DFT results

With transition-state theory on optB88-vdW//r²SCAN+rVV10, we obtain for the reaction BuSH → SBu* + H* (by S-H scission, opening one of the surface's Si-N bonds; BuSH = butanethiol) on β-Si3N4(0001) with 6.0 Si-H and 6.0 NH per nm² (1.50 nm² cell, gas at 10 Pa) (remark: r2SCAN+rVV10 missed its lab check on sticking probabilities; a lower path may exist; with estimated vibrations) a log10 of the rate constant of the reaction from the adsorbed state in s⁻¹ (250 °C) of -7.2.